First-principles data

zinc blende Zn0.67Mg0.33O with Y on 4.17% of the cation sites and compensating vacancies on 2.08% of the cation sites (stress-free, one quasi-random Zn29Mg16Y2O48 cell) was studied in r²SCAN+rVV10 (remark: not checked against measurements), where its lattice constant a equals 4.560 Å.
polar orthorhombic (Pca21) HfO2 with Be on 9.38% of the cation sites and compensating vacancies on 4.69% of the O sites (stress-free, one quasi-random Hf29Be3O61 cell) was studied in PBEsol (remark: not checked against measurements; the polar phase is strongly distorted; a more distorted form of the stress-free polar phase is lower), where its lattice constant a equals 5.196 Å, its cell length b equals 5.035 Å and its c equals 5.019 Å.
Within HSE06, Ga0.75Sc0.25N (wurtzite), In content 2.08% of cation sites (σ = 0, single SQS configuration, Ga35Sc12InN48) (remark: not checked against measurements) is found to have a lattice constant a of 3.279 Å and a c of 5.215 Å.
Within r²SCAN+rVV10, rutile TiO2 with 2 Ti replaced by Bi and 1 oxygen vacancy in a supercell of 12 formula units (lowest-energy config. found, stress = 0, SG Pm, ideal rutile axes a ≤ b) (remark: not checked against measurements; the rutile cell is partly reconstructed; the rutile cell can't hold a distortion that may lower it; its symmetry isn't settled) is found to have an a of 4.646 Å, a unit-cell dimension b of 4.646 Å, a lattice constant c of 3.152 Å, a unit-cell volume per formula unit (V/Z) of 33.74 Å³ and a maximum lattice angle deviation from 90° of 4.4 deg.
Within r²SCAN+rVV10, TiO2 in the rutile structure with Al on 1 of the Ti sites and H on 1 of the interstitial sites in 8 formula units ((101) film strained to lattice-match IrO2, minimum-energy configuration among those sampled, P1 space group, ideal rutile coordinate system) (remark: not checked against measurements; for one orientation of the dopants) is found to have an a of 4.679 Å, a unit-cell dimension b of 4.417 Å, a lattice constant c of 2.949 Å, a unit-cell volume per formula unit (V/Z) of 30.47 Å³ and a maximum lattice angle deviation from 90° of 0.7 deg.
Within PBEsol, In-substituted polar orthorhombic HfO2 with In on 6.25% of cation sites and 1.56% of the O sites vacant to compensate it ((001) film, biaxial strain ε = -2%, one quasi-random cation arrangement in a Hf30In2O63 cell) (remark: not checked against measurements) is found to have a lattice constant a of 5.126 Å, a cell length b of 4.927 Å and a c of 5.131 Å.
Within HSE06, polar orthorhombic (Pca21) Hf0.5Zr0.5O2 with Mg on 9.38% of the cation sites and compensating vacancies on 4.69% of the O sites (stress-free, one quasi-random Zr15Hf14Mg3O61 cell) (remark: not checked against measurements) is found to have a lattice constant a of 5.209 Å, a cell length b of 5.050 Å and a c of 5.077 Å.
Within r²SCAN+rVV10, wurtzite Al0.75Sc0.25N with Ga on 8.33% of the cation sites ((0001) film at +2% biaxial strain, one quasi-random Al32Sc12Ga4N48 cell) (remark: not checked against measurements) is found to have a lattice constant a of 3.288 Å and a c of 4.919 Å.